| formula | symmetry | system | theory | mean outward shift of the defect site's first shell of neighbours [Å] | largest shift of a host atom [Å] |
|---|---|---|---|---|---|
| Sn4S5Se3 | No. 8 | v_S^{0} (site 1 of 4), 24-atom cell | DFT (PBEsol) | 0.072 | 0.559 |
| Ga5P2As3 | No. 119 | v_As^{0} (site 1 of 2), 30-atom cell | DFT (PBE) | -0.119 | 0.685 |
| Pb3ZrTi2O9 | No. 8 | Zr_Ti^{0} (5-fold site), 30-atom cell | DFT (PBEsol) | 0.105 | 0.323 |
| lanthanum oxide (La2O3) | No. 191 | v_La^{0}, 30-atom cell | DFT (PBE) | 0.196 | 0.352 |
| CaPbTi2O6 | P4mm | neutral Pb-on-Ti antisite (site 1 of 2), 40-atom cell | DFT (PBEsol) | 0.132 | 0.169 |
| AuAlC2N4 | No. 12 | v_N^{0} (site 1 of 2), 24-atom cell | DFT (PBE) | 0.064 | 0.605 |
| Sn2Ge3Si7 | No. 156 | Ge_Si^{0} (site 7 of 7), 36-atom cell | r2SCAN meta-GGA | 0.044 | 0.051 |
| In3AlO6 | R3 | neutral O vacancy (site 1 of 2), 40-atom cell | DFT (PBE) | -0.066 | 0.368 |
| rock-salt SnSe | Fm-3m | neutral Sn vacancy, 32-atom cell | DFT (PBEsol) | 0.020 | 0.064 |
| Ga3ScAl2N6 | P31m | neutral Sc-on-Al antisite, 36-atom cell | DFT (PBE) | 0.150 | 0.161 |
| spinel ZnGa2O4 | Fd-3m | neutral O vacancy, 28-atom cell | DFT (PBEsol) | -0.097 | 0.328 |
| Pb3HgSeTe3 | No. 38 | v_Te^{0} (next to 2 Hg and 4 Pb), 32-atom cell | r2SCAN meta-GGA | 0.286 | 0.946 |